| crystal | space group | functional | DOS near EF (about ±0.2 eV) [states/eV per atom] | mean Fermi velocity ⟨vF⟩ [10⁵ m/s] | spin polarization ratio near the Fermi energy [%] | largest on-site spin moment [μ_B] |
|---|---|---|---|---|---|---|
| In2Mn | P4/mmm | v2-sregTM | 0.616 | 5.222 | -14.80 | 3.247 |